Q: What does r2SCAN meta-GGA give for the (10-11) surface of V2Fe3Ge2 (R3m) (ending in half a plane of Ge over Fe, V, Fe, Ge and Fe, from the bulk band edges)?
A: The VBM depth below vacuum is 4.6 eV.

Q: What does r2SCAN meta-GGA give for the (101) surface of PdO2 (P42/mnm) (ending in O over Pd)?
A: The surface energy σ is 1.6 J/m^2.

Q: What does r2SCAN meta-GGA give for Sc5Si3 (0001) (P6_3/mcm) (top layer half a plane of Sc, then Sc3Si3)?
A: The tensile surface stress τ averaged over in-plane directions is 0.0 N/m.

Task: estimate the r2SCAN meta-GGA result for Y6P5Se (131) (C2/m) (top layer Y6P5Se, then Y6P5Se).
Answer: outward relaxation of surface Y atoms relative to the slab center -0.12 Å, outward relaxation of surface P atoms relative to the slab center 0.05 Å and outward relaxation of surface Se atoms relative to the slab center 0.15 Å

Q: What does r2SCAN with HSE06 band edges give for N at the Se position in Mg6SeS5 (C2/m) (remark: further charges may be stable)?
A: The zero-phonon line energy E_ZPL for capture of an electron by the defect with charge 0 is 2.94 eV, the E_rel (e⁻ capture at q = 0) is 1.13 eV, the mean phonon energy ħω for electron capture at q = 0 is 33 meV, the lower bound on the electron–phonon coupling strength (Huang–Rhys S) for electron capture at defect charge 0 is 34.2, the classical barrier height Eb for radiationless electron capture at defect charge 0 is 0.73 eV and the PL band maximum ħω_max for radiative capture of a CBM electron in charge state 0 is 1.81 eV.

Task: estimate the r2SCAN+rVV10 with HSE06 band edges result for W at the Hf position in 1T-HfS2 (P-3m1).
Answer: zero-phonon line energy E_ZPL for capture of an electron by the defect with charge +1 1.03 eV, E_rel (e⁻ capture at q = +1) 0.41 eV, mean phonon energy ħω for electron capture at q = +1 29 meV, lower bound on the electron–phonon coupling strength (Huang–Rhys S) for electron capture at defect charge +1 14.2, classical barrier height Eb for radiationless electron capture at defect charge +1 0.24 eV and PL band maximum ħω_max for radiative capture of a CBM electron in charge state +1 0.62 eV

Task: estimate the r2SCAN+rVV10 result for WFeTe2 (P3m1).
Answer: cell volume per atom 23 Å^3/atom

Task: estimate the HSE06 hybrid DFT result for N at the O position in Hf3Y4O12 (P-1) (Wyckoff position 2i (0.48, 0.12, 0.41)).
Answer: (3+/2+) defect level above the top of the valence band 0.93 eV, (3+/2+) defect level below the bottom of the conduction band 5.18 eV, (0/1-) defect level above the top of the valence band 2.21 eV and (0/1-) defect level below the bottom of the conduction band 3.91 eV

Task: estimate the HSE06 hybrid DFT result for Mg at the In position in InAsS3 (Pnma).
Answer: (1+/1-) defect level above the top of the valence band 0.78 eV and (1+/1-) defect level below the bottom of the conduction band 0.88 eV

Task: estimate the HSE06 hybrid DFT result for Ce at the Ti position in FeOCl-type TiNI (remark: further charges may be stable).
Answer: (2+/0) defect level above the top of the valence band 0.08 eV and (2+/0) defect level below the bottom of the conduction band 0.47 eV

Task: estimate the r2SCAN meta-GGA result for Mg2BaP2 (103) (I4/mmm) (top layer Mg, then P, from the bulk band edges).
Answer: electron affinity χ 2.8 eV

Task: estimate the HSE06 hybrid DFT result for Al2Ag2SeS3 (001) (C2) (top layer S, then Al, from the bulk band edges).
Answer: electron affinity χ 3.9 eV